Calculated properties

r2SCAN+rVV10 gives C13H17NO4S (#4) a m_h* along b of 15 m_e and a m*_h (8° off [101]) of 34 m_e.
DFT (r2SCAN) predicts that TlAgPuS3 (#63) has a m_h* along b of 1.4 m_e, a m*_h,∥c of 1.6 m_e and a hole eff. mass (a direction) of 2.1 m_e.
r2SCAN+rVV10 gives C13H16N2O4 (#2) a m*_h (17° off [1−10]) of 0.52 m_e and a m*_h (3° off [110]) of 2.0 m_e.
DFT (r2SCAN) gives CsZrF5 (#123) an ab-plane hole mass of 4.3 m_e.
r2SCAN+rVV10 predicts that C13H16N4O5 (#9) has a m_h* (3° from a) of 6.9 m_e and a m_h* along b of 12 m_e.
r2SCAN+rVV10 gives ordered Rb0.5Na0.5AgSe (#164) an ab-plane hole mass of 0.31 m_e and a m*_h,∥c of 4.8 m_e.
DFT (r2SCAN) predicts that AuInZrS3 (#63) has a m*_h,∥c of 0.30 m_e, a m_h* along b of 0.37 m_e and a hole eff. mass (a direction) of 1.3 m_e.
r2SCAN+rVV10 predicts that C10H10AgF6N4PS (#18) has a m_h* along b of 7.8 m_e, a hole eff. mass (a direction) of 12 m_e and a m*_h,∥c of 45 m_e.
r2SCAN+rVV10 gives CsBa2Br5 (P21/c) an effective mass of holes at 10° to the bc-plane normal of 4.6 m_e, a m_h* along b of 4.7 m_e and an effective hole mass along a direction tilted 10° from the c axis of 12 m_e.
DFT (r2SCAN) predicts that Zn2(AsO4)(OH) (#58) has a m_h* along b of 1.4 m_e, a m*_h,∥c of 2.9 m_e and a hole eff. mass (a direction) of 6.2 m_e.
DFT (r2SCAN) predicts that SrCuScS3 (#63) has a hole eff. mass (a direction) of 0.42 m_e, a m*_h,∥c of 1.2 m_e and a m_h* along b of 2.4 m_e.
r2SCAN+rVV10 gives CHAgO2 (#56) a m_h* along b of 2.1 m_e, a m*_h,∥c of 2.2 m_e and a hole eff. mass (a direction) of 2.9 m_e.
r2SCAN+U+rVV10 predicts that KCr2Cl6 (#162) has an ab-plane hole mass of 18 m_e and a m*_h,∥c of 15 m_e.
r2SCAN+rVV10 gives Cs2CuCl5 (#107) an ab-plane hole mass of 3.2 m_e and a m*_h,∥c of 1.5 m_e.
r2SCAN+rVV10 predicts that Ag2SnGeSe4 (Pmn21) has a hole eff. mass (a direction) of 0.16 m_e, a m_h* along b of 1.1 m_e and a m*_h,∥c of 3.3 m_e.
r2SCAN+rVV10 predicts that WOTe7Cl5 (#54) has a m_h* along b of 5.3 m_e, a m*_h,∥c of 21 m_e and a hole eff. mass (a direction) of 46 m_e.
r2SCAN+rVV10 gives C8H7BF4O2Si (P-1) a m_h* (2° from a) of 1.6 m_e and a hole effective mass at 10° from the b axis of 27 m_e.
DFT (r2SCAN) predicts that Cu3P4S3Br3 (Pnma) has a hole eff. mass (a direction) of 0.77 m_e, a m_h* along b of 1.6 m_e and a m*_h,∥c of 2.3 m_e.
DFT (r2SCAN) predicts that Cs6PbF8 (R-3) has an ab-plane hole mass of 25 m_e.
r2SCAN+rVV10 predicts that Cs5AcO4 (#12) has a m_h* along b of 0.84 m_e and a m*_h,∥c of 1.1 m_e.
DFT (r2SCAN) gives CdPH (#40) a hole eff. mass (a direction) of 0.14 m_e, a m_h* along b of 1.1 m_e and a m*_h,∥c of 1.1 m_e.
DFT (r2SCAN) gives RaCeN2 (#194) an ab-plane hole mass of 1.1 m_e and a m*_h,∥c of 1.0 m_e.
DFT (r2SCAN) gives KAlSn2F8 (#2) a m*_h (10° off [101]) of 0.95 m_e, a hole effective mass at 19° from the normal to the ac plane of 2.8 m_e and a m*_h (20° off [10−1]) of 6.5 m_e.
DFT (r2SCAN) gives SrInF5 (#15) an effective mass of holes at 7° to the bc-plane normal of 5.7 m_e, a m_h* along b of 14 m_e and an effective hole mass along a direction tilted 7° from the c axis of 47 m_e.